Computed values

KLaTi2O6 (Pmm2), Ba substituting for K, 1 in 4 / GGA-PBEsol / calculated largest spacing between adjacent energy levels near the Fermi level: 1.986 eV / calculated E_gap (HOMO-LUMO): 0.000 eV
WSeTe (P-3m1), 2D sheet, number of layers: 1 / PBE+rVV10L (remark: doubtful) / valence band maximum below the vacuum level: 5.32 eV
Al3GaPAs3 (Cm) / GGA-PBE / volume per atom: 22.9 A^3/atom
HfSi5N8 (Pm), Ce_Si center (site 5 of 5), 1 in every 15 substituted / GGA-PBE / unit-cell parameter a: 8.051 Å / length of lattice vector b: 3.069 Å / lattice parameter c: 7.864 Å / mean dopant-site bond length (CN = 4): 2.163 Å / volume change per atom: 3.540 %